| Compound | Case | Method | Remark | Result |
|---|---|---|---|---|
| gas-phase dissociation Sn(CH2tBu)Cl3 → Sn(CH2tBu)Cl2 + Cl | - | r2SCAN-D4//ωB97X-D3(BJ) | not checked against measurements | bond dissociation energy at 0 K 3.66 eV |
| Yb-doped, O-deficient tetragonal ZrO2 (P42/nmc) with Yb on 12.5% of cation sites and compensating vacancies on 3.12% of O sites | stress-free, one quasi-random Zr28Yb4O62 cell | HSE06 on r2SCAN+rVV10 geometries | not checked against measurements; 4f levels left out | highest filled level relative to the polar Pca21 phase's (aligned at the anions) -0.07 eV; lowest empty level relative to the polar Pca21 phase's (aligned at the anions) 0.31 eV |
| rhombohedral molybdenum disulfide | Si_Mo center | DD-RSH-CAM | - | zero phonon line (electron capture at charge -1) 0.75 eV; relaxation energy (electron capture at charge -1) 0.09 eV; mean phonon energy (electron capture at charge -1) 31 meV; lower bound on the Huang Rhys factor (electron capture at charge -1) 2.9; classical barrier to nonradiative capture (electron capture at charge -1) 1.22 eV; emission peak if radiative (electron capture at charge -1) 0.66 eV |
| amorphous InGaZnO4 (cooled at 270 K/ps) | H atom (neighbours Ga at 1.68 Å (which has 4 O), Zn at 1.97 Å (3 O); nearest O at 2.50 and 2.67 Å) at an O vacancy holding one H (charge -1; as H on metal; the missing O was bonded to 1 In, 1 Ga and 2 Zn; nearest metals Ga at 1.9 Å, In at 2.2 Å, Zn at 2.2 Å, Zn at 2.7 Å and Zn at 3.6 Å) | LAK on r2SCAN geometries | such values missed their lab check, which had only other elements; a learned potential made the glass; it may ionize in a larger cell; metals trap two of the electrons, and in HSE06 such forms are almost never as stable as charge +1 | quadrupole coupling C_Q of ²H 0.052 MHz; field-gradient asymmetry η 0.13 |
| Al substituting for Hf at the 180° domain wall on (010) in ferroelectric orthorhombic (Pca2_1) HfO2 | with the tetragonal pattern kept and the polar layers in register, charge -1, defect at (0, 0, 0) of the non-polar parent's cell, one defect per 53 Å² of wall | r2SCAN on r2SCAN+rVV10 geometries | not checked against measurements; uncorrected for its images' field, which can attract the wall | size of its energy difference between the two domains 0.000 eV |
| (22-47)[1-100] symmetric tilt grain boundary in hcp Ru | - | RPBE | not checked against measurements | work of separation 4.10 J/m² |
| Ga-substituted m-phase Hf0.5Zr0.5O2 (P21/c) with a Ga cation fraction of 6.25% and a compensating O-vacancy fraction of 1.56% | clamped to the polar phase's (001) plane at -2% biaxial strain, in its own lowest orientation, one quasi-random Hf15Zr15Ga2O63 cell | DFT-r2SCAN | not checked against measurements | mean static permittivity (at fixed strain) 18.3; static permittivity normal to the film (at fixed strain, with its long axis along the film's normal and its twofold axis in the film's plane) 16.0; mean optical permittivity 4.68; lowest principal static permittivity (at fixed strain) 15.4; middle principal static permittivity (at fixed strain) 19.4; highest principal static permittivity (at fixed strain) 20.1 |
| Zn-Si co-doped wurtzite AlN with 8.33% Zn and 8.33% Si on the cation sites | (0001) film at +2% biaxial strain, one quasi-random Al40Zn4Si4N48 cell | DFT-PBEsol | not checked against measurements | longitudinal sound speed along c at open circuit 9.88 km/s |